First-principles data

With DD-PBE0 on HSE06 geometries, we obtain for a Tc atom occupying a Zn lattice site in wurtzite ZnO (charge +1, spin 2, about Cs symmetry, nucleus: Tc with 5 O at 2.05 to 2.19 Å, part of the defect and with the most spin) (remark: not checked against measurements) a ⁹⁹Tc quadrupole coupling χ = eQV_zz/h of -24.1 MHz. With HSE06, we obtain for a $\mathrm{Tc_{In}}$ center in bixbyite indium oxide (charge +3, spin 1/2, on the In site with 6 O at a mean 2.19 Å, about C2 symmetry, nucleus: Tc with 6 O at 1.78 to 2.18 Å, part of the defect and with the most spin) (remark: not checked against measurements) a ⁹⁹Tc quadrupole coupling χ = eQV_zz/h of -15.6 MHz and a nuclear quadrupole coupling asymmetry η of 0.13. With DD-PBE0 on HSE06 geometries, we obtain for Tc on Si's site in zinc-blende SiGe [F-43m] (an ordered alloy, charge 0, spin 1/2, about D2d symmetry, nucleus: Tc with 4 Ge at 2.42 to 2.43 Å, part of the defect and with the most spin) (remark: not checked against measurements) a ⁹⁹Tc quadrupole coupling χ = eQV_zz/h of -34.9 MHz. With r²SCAN on HSE06 geometries, we obtain for a $\mathrm{Tc_{Ti}}$ center in tetragonal strontium titanate [No. 140] (charge +1, spin 1, about C1 symmetry, nucleus: Tc with 6 O at 1.89 to 2.01 Å, part of the defect and with the most spin) (remark: not checked against measurements; some of the distortion may be the host's own) a ⁹⁹Tc quadrupole coupling χ = eQV_zz/h of 19.9 MHz.